Calculated properties

STeY (Cm) was studied in MACE-MPA-0 (machine-learned potential), where its V/N equals 29.4 Å³/atom.
Within r2SCAN, ordered Hf1.5Ti0.5CS (P-3m1) is found to have a V/N of 14.2 Å³/atom.